Computed values

gaseous AlH(OH2) (name: aquahydridoaluminium) was studied in r2SCAN-D4//ωB97X-D3(BJ) (remark: not checked against measurements; a structure keeps a stray imaginary mode), where its vertical ionization energy equals 6.88 eV, its adiabatic ionization potential equals 6.59 eV and its adiabatic electron affinity (anion is a weakly bound complex of fragments) equals 0.42 eV.
Within r2SCAN-D4//ωB97X-D3(BJ), gaseous GaMe(nBu) (name: butyl(methyl)gallium) (remark: not checked against measurements) is found to have a vertical ionization energy of 6.71 eV, an adiabatic ionization potential of 5.61 eV, a vertical electron affinity EA_v of 0.44 eV, an electron affinity (adiabatic) of 0.96 eV and a vertical electron detachment energy of the anion of 1.23 eV.
Within r2SCAN-D4//ωB97X-D3(BJ), gaseous SnClBr3 (name: tribromochlorotin) (remark: not checked against measurements) is found to have a vertical ionization energy of 10.33 eV, an adiabatic ionization potential of 10.19 eV, a vertical electron affinity EA_v of 1.63 eV, an electron affinity (adiabatic) of 2.72 eV and a vertical electron detachment energy of the anion of 3.52 eV.
gaseous SiH3(NsBu2) (name: (di-sec-butylamino)silane (DSBAS)) was studied in B2GP-PLYP-D3(BJ)//ωB97X-D3(BJ) (remark: not checked against measurements), where its vertical ionization energy equals 7.94 eV and its adiabatic ionization potential equals 7.55 eV.
Within r2SCAN-D4//ωB97X-D3(BJ), gaseous BiPh3 (name: triphenylbismuth) (remark: not checked against measurements) is found to have a vertical ionization energy of 7.64 eV and an adiabatic ionization potential of 7.39 eV.
gaseous SbO2(OH) (name: hydroxodioxoantimony) was studied in ωB97M-V//ωB97X-D3(BJ) (remark: not checked against measurements), where its vertical ionization energy equals 11.35 eV, its adiabatic ionization potential equals 10.85 eV, its vertical electron affinity EA_v equals 1.63 eV and its electron affinity (adiabatic) equals 3.04 eV.
Within r2SCAN-D4//ωB97X-D3(BJ), gaseous MoO2I2 (name: diiododioxomolybdenum) (remark: not checked against measurements) is found to have a vertical ionization energy of 9.72 eV, an adiabatic ionization potential of 9.82 eV and an electron affinity (adiabatic) of 2.66 eV.
gaseous RuCl(CO)3 (name: tricarbonylchlororuthenium) was studied in CCSD(T)//ωB97X-D3(BJ) (remark: not checked against measurements), where its vertical ionization energy equals 9.16 eV, its adiabatic ionization potential equals 8.01 eV, its vertical electron affinity EA_v equals 2.65 eV, its electron affinity (adiabatic) equals 2.93 eV and its vertical electron detachment energy of the anion equals 3.74 eV.
Within r2SCAN-D4//ωB97X-D3(BJ), gaseous InH(NMe2)2 (name: bis(dimethylamido)hydridoindium) (remark: not checked against measurements) is found to have a vertical ionization energy of 6.91 eV, an adiabatic ionization potential of 6.86 eV, an electron affinity (adiabatic) of 0.76 eV and a vertical electron detachment energy of the anion of 1.60 eV.
Within CCSD(T)//ωB97X-D3(BJ), gaseous Si(tBu)Cl2 (name: (tert-butyl)dichlorosilicon) (remark: not checked against measurements) is found to have a vertical ionization energy of 8.09 eV, an adiabatic ionization potential of 7.03 eV, a vertical electron affinity EA_v of 1.41 eV and a vertical electron detachment energy of the anion of 2.98 eV.
gaseous SiCl(OH) (name: chloro(hydroxo)silicon) was studied in PBE0-D3(BJ)//ωB97X-D3(BJ) (remark: not checked against measurements), where its vertical ionization energy equals 9.97 eV, its adiabatic ionization potential equals 9.27 eV, its vertical electron affinity EA_v equals 0.28 eV, its electron affinity (adiabatic) equals 0.54 eV and its vertical electron detachment energy of the anion equals 0.81 eV.
gaseous SiPhCl3 (name: trichloro(phenyl)silane) was studied in B2GP-PLYP-D3(BJ)//ωB97X-D3(BJ) (remark: not checked against measurements), where its vertical ionization energy equals 9.65 eV, its adiabatic ionization potential equals 9.32 eV, its electron affinity (adiabatic) equals 0.34 eV and its vertical electron detachment energy of the anion equals 2.50 eV.